PET-OMat-S (machine-learned potential) predicts that ordered Ge₀.₅Si₂.₅N₄ (Pm, #6) ((010) biaxial strain, ε = +1%) has a mean atomic volume of 11.1 A^3/atom.